Computed values

formula	symmetry	system	method	remark	result
orthorhombic ZnMg5O6	No. 65	(010) face, 6.3-Å-thick slab	HSE	-	calculated direct band gap 4.760 eV
W4Mo	R-3m	(0001) surface, 9.1 Å film	GGA-PBEsol	-	average nearest-neighbor distance 2.574 angstrom; film thickness (nucleus to nucleus) 7.665 angstrom; minimum distance between any two atoms 2.483 angstrom
hexagonal lutecium	No. 194	(11-20) face, 10.4-Å-thick slab	r²SCAN	-	N(E) within ~0.2 eV of EF 1.709 states/eV per atom
tetragonal SnCd6Sb	No. 123	substitutional Al impurity at the Sn site, on 1 of 4 sublattice sites	r2SCAN+rVV10	doubtful	N(E) within ~0.4 eV of EF 0.334 states/eV per atom
hexagonal Mo2NbCN2	No. 187	neutral native C interstitial, 24-atom supercell, elemental reference states	PET-OMAD-S (machine-learned potential)	-	ΔEf 5.17 eV
GeSb2Se2Te2	R3m	sheet, 1 layer	rev-vdW-DF2	doubtful: it includes the strain energy of another functional's geometry	formation enthalpy -0.10 eV atom⁻¹
monoclinic Mo3WTe7S	No. 6	-	LDA	-	calculated Eg 0.00 eV
monoclinic NiCo3Si4	No. 4	(100) face, 8.9-Å-thick slab	GGA-PBEsol	doubtful: it includes the strain energy of another functional's geometry	surface energy σ 2.67 J m-2
monoclinic SnSiO4	No. 5	-	mBJ	doubtful	reciprocal of the direction-averaged inverse hole effective mass 3.033 m0
orthorhombic HPbOBr	No. 62	neutral Pb-on-Br antisite defect, 32-atom supercell, elemental reference states	TPSS	doubtful: it includes the strain energy of another functional's geometry	ΔEf 4.38 eV
tetragonal IrLaSi3	No. 107	(100) face, 6.4-Å-thick slab	RPBE	doubtful: it includes the strain energy of another functional's geometry	surface energy σ 1.10 J m-2
triclinic sodium manganese(III) oxide	No. 2	substitutional Ti impurity at the Mn site, on 1 of 8 sublattice sites	GGA-PBE	-	total spin magnetic moment of the cell 3 μB; max. atomic spin moment ms 3.714 μB
orthorhombic Ge5Si9	No. 44	-	GGA-PBEsol	-	bulk modulus B0 81 GPa
silicon(IV) sulfide	-	two-dimensional (2D) nanosheet	PBE+D4	-	E_vac − E_VBM 5.56 eV
monoclinic antimony(III) bromide	No. 12	two-dimensional (2D) nanosheet, 4 layers thick	HSE	-	calculated direct band gap 2.935 eV
GaInSe2	-	two-dimensional (2D) nanosheet, in-plane strain εxx = εyy = +2%	PBE+D3	doubtful	electron affinity χ 4.53 eV